Calculated properties

TPSS gives AlCsTe2 (space group No. 140) an E_form of -0.8 eV atom⁻¹.

PET-OMat-S (machine-learned potential) predicts that BiIn2LaTe6 (space group Cm) (remark: doubtful: it includes the strain energy of another functional's geometry) has an E_form of -0.5 eV atom⁻¹.

r2SCAN+D3(BJ) gives potassium nitrite (space group No. 44) an E_form of -1.0 eV atom⁻¹. When KNO2 (phase not stated) is measured, the formation enthalpy is -88.5 kcal/mol (298 K).

PET-OMAD-S (machine-learned potential) gives PdRuHf2 (space group No. 225) an E_form of -0.7 eV atom⁻¹.

HSE06 predicts that AlSr2GeP (space group No. 11) (remark: doubtful: it includes the strain energy of another functional's geometry) has an E_form of -0.8 eV atom⁻¹.

HSE06 gives Ir2YMg2 (space group No. 139) an E_form of -0.5 eV atom⁻¹.

BLYP+SOC predicts that In2CuPSe2 (space group No. 119) has an E_form of -0.4 eV atom⁻¹.

MS-B86bl gives W2NbSi6 (space group No. 21) an E_form of -0.3 eV atom⁻¹.

PET-OMat-S (machine-learned potential) gives GaInLi2Ag4 (space group No. 123) an E_form of -0.2 eV atom⁻¹.

r²SCAN predicts that Co6Ti2ScLu3 (space group No. 8) (remark: doubtful) has an E_form of -0.3 eV atom⁻¹.

LDA predicts that Mg2LiKAs2 (space group No. 99) has an E_form of -0.6 eV atom⁻¹.

RPA@r2SCAN gives GaSc2YN4 (space group No. 25) an E_form of -1.3 eV atom⁻¹.

PBEsol predicts that AcCsSSe (space group No. 160) has an E_form of -1.8 eV atom⁻¹.

MS2 gives TlAgSe2O8 (space group No. 12) (remark: doubtful: it includes the strain energy of another functional's geometry) an E_form of -0.6 eV atom⁻¹.

LDA gives Al3InS4 (space group No. 186) (remark: doubtful: it includes the strain energy of another functional's geometry) an E_form of -0.9 eV atom⁻¹.

r2SCAN+SOC gives MoW2NbC4 (space group No. 35) an E_form of -0.2 eV atom⁻¹.

r²SCAN predicts that BaCu4P2 (space group R-3m) has an E_form of -0.4 eV atom⁻¹.

r2SCAN+D3(BJ) gives Y4Se3SCl4 (space group No. 42) an E_form of -2.5 eV atom⁻¹.

MS1 gives TlRhTiMg (space group No. 216) an E_form of -0.3 eV atom⁻¹.

HSE06 gives Hf6Sc2In (space group Immm) an E_form of 0.0 eV atom⁻¹.

PBEsol predicts that MgLiTeI (space group No. 160) has an E_form of -1.1 eV atom⁻¹.

r²SCAN gives Au3Mg (space group No. 139) an E_form of -0.4 eV atom⁻¹.

HSE06 gives GaRuTi (space group No. 189) an E_form of -0.7 eV atom⁻¹.

r2SCAN+SOC gives AuCaSr2 (space group No. 38) an E_form of -0.4 eV atom⁻¹.